Calculations on the point defect Ga$_{Si}$ in L21 Co$_2$CrSi (1 out of 8) with PBE (remark: doubtful: the average over energy may be far from the value at the Fermi level itself, and can even change the other way) yield a spin polarisation near the Fermi level of 84.41 %.
Calculations on the L12 AlFe$_3$ (111) surface (space group Pm$\bar{3}$m, no. 221) (6.2 Å thick film) with LDA (remark: doubtful) yield a spin polarisation near the Fermi level of -62.43 %.
With PBE, we obtain for Mn substituting for Nb in TaNbRu5Co (space group Immm) (1 in 4) (remark: doubtful) a spin polarisation near the Fermi level of 4.06 %.
Calculations on the CuRh (11$\bar{2}$0) surface (space group P$\bar{6}$m2, no. 187) (6.7 Å thick film) with PBE (remark: doubtful) yield a spin polarisation near the Fermi level of -10.88 % and a largest spin moment on one atom of 0.370 μB.
With PBE, we obtain for the L10 CoPt (110) surface (space group P4/mmm, no. 123) (11.3 Å thick film) (remark: doubtful) a spin polarisation near the Fermi level of -75.02 %.
With PBEsol, we obtain for CoFeP (space group Pnma, no. 62) a spin polarisation near the Fermi level of -46.98 % and a largest spin moment on one atom of 1.672 μB.
Calculations on the CoFeO$_2$ (110) surface (space group P4/mmm, no. 123) (4.2 Å thick film) with PBEsol (remark: not the ground state) yield a spin polarisation near the Fermi level of -80.10 % and a largest spin moment on one atom of 3.622 μB.
With PBE, we obtain for a film with its surfaces parallel to the (111) planes of CeSn$_3$ (ca. 8 Å thick, outermost cerium exchanged for yttrium) a spin polarisation near the Fermi level of 49.40 % and a largest spin moment on one atom of 0.862 μB.
With PBE+D3(BJ), we obtain for a two-dimensional crystal of ScTe$_{10}$V (space group Amm2, no. 38) (layer count 1) a spin polarisation near the Fermi level of 34.23 % and a largest spin moment on one atom of 1.034 μB.
With RPBE, we obtain for the L11 CuNi (11$\bar{2}$0) surface (space group R$\bar{3}$m, no. 166) (6.2 Å thick film) (remark: doubtful) a spin polarisation near the Fermi level of -53.16 % and a largest spin moment on one atom of 0.547 μB.
Calculations on a neutral Se vacancy (site 2 of 4) in AgFeGa4Se8 (space group C2) (28-atom cell) with PBE yield a spin polarisation near the Fermi level of -70.62 %, a net spin moment of the cell of 8 μB and a largest spin moment on one atom of 3.113 μB.
With LDA, we obtain for the (100) surface of TiVO4 (space group Cmmm) (12.8 Å film) (remark: doubtful) a spin polarisation near the Fermi level of 58.69 %.
With PBE, we obtain for the B2 CoSi (110) surface (5.9 Å thick film) a spin polarisation near the Fermi level of -4.11 %.
Calculations on the CoFeMn (100) surface (space group I4mm, no. 107) (5.6 Å thick film) with PBEsol yield a spin polarisation near the Fermi level of -19.36 %.
Calculations on the (110) surface of FeMn (space group Pm-3m) (5.9 Å film) with LDA yield a spin polarisation near the Fermi level of 31.37 % and a largest spin moment on one atom of 1.466 μB.
Calculations on the fct FePt (110) surface (5.7 Å thick film) with PBEsol (remark: doubtful) yield a spin polarisation near the Fermi level of -49.19 %.